Simulation summary

* ThCoLaS5 in Cc: r2SCAN+rVV10 density ρ 5.69 g/cm^3, cohesive energy (E_coh) 5.58 eV atom⁻¹